Calculations on As2BaCs4 [P42/mcm, no. 132] with r2SCAN+rVV10 yield a heat of formation of -0.70 eV atom⁻¹.